Computed values

Crystal  Symmetry  System  Theory  Strain energy per atom [meV/atom]  τ [GPa]
LiAgAl2Se4  I-42m  +5.4% shear strain between [110] and [001]  PET-OMAD-S (machine-learned potential)  3.945  0.970